Compound & Space group & System & Method & ΔE$_Q$(Ir) [mm/s] & zz component of the Ir electric-field-gradient tensor in its principal axis system [×10²¹ V/m²] & EFG asymmetry parameter η at the Ir site \\
\hline
monoclinic As1 Cu1 Ir1 O6 & C2/c, #15 & Mössbauer hyperfine parameters of 193Ir & r2SCAN & 1.18 & 7.20 & 0.61 \\